First-principles data

Within r2SCAN+SOC, Mg4La4Zn3CdIn4 in P-43m is found to have a formation energy of -0.39 eV/atom.
ZrSn2S6 (zirconium tin sulfide) in P-31m, no. 162 (P-31m order with 33% unlike pairs) was studied in r2SCAN+D3(BJ), where its formation energy equals -0.98 eV/atom.
Cd2Pd6B (cadmium palladium boride) in Fm-3m, no. 225 was studied in PET-MAD-S 1.6 (machine-learned potential), where its formation energy equals -0.47 eV/atom.
Ga8N4As3Sb in P3m1 was studied in PET-OMAD-S (machine-learned potential), where its formation energy equals -0.06 eV/atom.